Computed values

Calculations on Si_Co-V_Co pair in cobalt monosilicide (space group P2_13) with RPBE (remark: the same calculation in r2SCAN missed its lab check on diffusion in compounds) yield an effective defect formation energy in the stoichiometric compound at 300 °C of 4.75 eV.

With RPBE, we obtain for a Cu-site vacancy in copper dialuminide (space group I4/mcm) (remark: the same calculation in r2SCAN missed its lab check on diffusion in compounds) an effective defect formation energy in the stoichiometric compound at 300 °C of 0.77 eV.

With r²SCAN, we obtain for the Si adatom on Rh-terminated Pnma Rh2Si(100) (without reconstruction, thermodynamically most stable termination) (remark: not checked against measurements) an effective formation energy at 300 °C relative to the stoichiometric bulk crystal of 1.44 eV.

Calculations on Pt_Al-V_Al pair in PtAl (space group P2_13) with RPBE (remark: the same calculation in r2SCAN missed its lab check on diffusion in compounds) yield an effective defect formation energy in the stoichiometric compound at 300 °C of 2.60 eV.

With PBEsol, we obtain for the Al vacancy on Al-terminated Cmmm Al2Ti(001) (energetically favored termination of the ideal surface, Miller indices for a < b) (remark: not checked against measurements; this ideal face wouldn't be stable in equilibrium) an effective formation energy at 300 °C relative to the stoichiometric bulk crystal of 0.61 eV.

With RPBE, we obtain for Zr_Si-V_Si pair in zirconium monosilicide (space group Cmcm) (remark: the same calculation in r2SCAN missed its lab check on diffusion in compounds) an effective defect formation energy in the stoichiometric compound at 300 °C of 5.40 eV.

Calculations on the La vacancy on Al/La-terminated C15 Al2La(111) (top atoms shifted to the lowest form found in the cut's own cell) with RPBE (remark: not checked against measurements; a lower form of the defect may exist) yield an effective formation energy at 300 °C relative to the stoichiometric bulk crystal of 1.60 eV.

Calculations on an adsorbed Si atom on the Pt termination of I4/mmm Pt2Si(101) (without reconstruction, thermodynamically most stable termination) with RPBE (remark: not checked against measurements; this ideal face wouldn't be stable in equilibrium) yield an effective formation energy at 300 °C relative to the stoichiometric bulk crystal of 0.95 eV.